Computed values

Mg2OS (space group Cmmm), under +3.6% shear between [010] and [100] by DFT-PBEsol → lowest zone-centre optic mode frequency (negative when imaginary) 53.76 cm⁻¹, mean high-frequency relative permittivity 3.770, orientationally averaged refractive index in the long-wavelength limit 1.942